Calculated properties

Calculations on monoclinic Pd$_{4}$AuAl (C2/m, #12) with r²SCAN yield a ⟨V$_{Bader}$⟩(Pd) of 16.5 Å3, a ⟨V$_{Bader}$⟩(Au) of 17.8 Å3 and a ⟨V$_{Bader}$⟩(Al) of 6.7 Å3.
Calculations on monoclinic Cs$_{5}$TlBr$_{6}$ (C2/m, #12) with r²SCAN+rVV10 yield a ⟨V$_{Bader}$⟩(Cs) of 40.6 Å3, a ⟨V$_{Bader}$⟩(Tl) of 35.7 Å3 and a ⟨V$_{Bader}$⟩(Br) of 46.9 Å3.
With r²SCAN, we obtain for orthorhombic AgBiPtS$_{3}$ (P2$_{1}$2$_{1}$2$_{1}$, #19) a ⟨V$_{Bader}$⟩(Ag) of 19.7 Å3, a ⟨V$_{Bader}$⟩(Bi) of 23.7 Å3, a ⟨V$_{Bader}$⟩(Pt) of 21.0 Å3 and a ⟨V$_{Bader}$⟩(S) of 22.4 Å3.
Calculations on monoclinic K$_{2}$PuHfS$_{4}$ (P2/m, #10) with r²SCAN yield a ⟨V$_{Bader}$⟩(K) of 20.7 Å3, a ⟨V$_{Bader}$⟩(Pu) of 21.0 Å3, a ⟨V$_{Bader}$⟩(Hf) of 13.4 Å3 and a ⟨V$_{Bader}$⟩(S) of 30.3 Å3.
With r²SCAN+rVV10, we obtain for C14H7N4O12Rb (P-1) a ⟨V$_{Bader}$⟩(Rb) of 25.0 Å3, a ⟨V$_{Bader}$⟩(C) of 9.1 Å3, a ⟨V$_{Bader}$⟩(O) of 16.5 Å3, a ⟨V$_{Bader}$⟩(N) of 7.1 Å3 and a ⟨V$_{Bader}$⟩(H) of 4.7 Å3.
With r²SCAN, we obtain for Sc6C2O (Pnnm) a ⟨V$_{Bader}$⟩(Sc) of 14.9 Å3, a ⟨V$_{Bader}$⟩(C) of 20.4 Å3 and a ⟨V$_{Bader}$⟩(O) of 13.2 Å3.
Calculations on trigonal Ho$_{7}$Co$_{6}$Sn$_{23}$ (P$\bar{3}$m1, #164) with r²SCAN yield a ⟨V$_{Bader}$⟩(Ho) of 17.1 Å3, a ⟨V$_{Bader}$⟩(Co) of 15.7 Å3 and a ⟨V$_{Bader}$⟩(Sn) of 25.1 Å3.
Calculations on monoclinic CsAg$_{2}$BiS$_{3}$ (P2$_{1}$/c, #14) with r²SCAN+rVV10 yield a ⟨V$_{Bader}$⟩(Cs) of 35.2 Å3, a ⟨V$_{Bader}$⟩(Ag) of 22.4 Å3, a ⟨V$_{Bader}$⟩(Bi) of 21.5 Å3 and a ⟨V$_{Bader}$⟩(S) of 27.3 Å3.
Calculations on trigonal SrCu$_{2}$Te$_{2}$ (P$\bar{3}$m1, #164) with r²SCAN+rVV10 yield a ⟨V$_{Bader}$⟩(Sr) of 19.4 Å3, a ⟨V$_{Bader}$⟩(Cu) of 16.6 Å3 and a ⟨V$_{Bader}$⟩(Te) of 36.3 Å3.
Calculations on monoclinic MgCr$_{3}$O(PO$_{4}$)$_{3}$ (P2$_{1}$/m, #11) with r²SCAN+U yield a ⟨V$_{Bader}$⟩(Mg) of 5.9 Å3, a ⟨V$_{Bader}$⟩(Cr) of 8.1 Å3, a ⟨V$_{Bader}$⟩(P) of 2.8 Å3 and a ⟨V$_{Bader}$⟩(O) of 14.6 Å3.
Calculations on monoclinic Ag$_{5}$Au$_{4}$In (C2/m, #12) with r²SCAN yield a ⟨V$_{Bader}$⟩(Ag) of 16.4 Å3, a ⟨V$_{Bader}$⟩(Au) of 19.8 Å3 and a ⟨V$_{Bader}$⟩(In) of 16.2 Å3.
With r²SCAN, we obtain for hexagonal Ti$_{4}$AuC$_{2}$S (P$\bar{6}$m2, #187) a ⟨V$_{Bader}$⟩(Ti) of 9.0 Å3, a ⟨V$_{Bader}$⟩(Au) of 24.4 Å3, a ⟨V$_{Bader}$⟩(C) of 13.4 Å3 and a ⟨V$_{Bader}$⟩(S) of 18.4 Å3.